Computed values

Task: estimate the SCAN result for MgS2SeSn2 (I4/mmm).
Answer: CBM effective mass 0.30 m₀